DFT results

Within r2SCAN+rVV10, Li<sub>2</sub>CrNb<sub>2</sub>S<sub>6</sub> (space group P-3m1) is found to have a volume of 17 Å3/atom.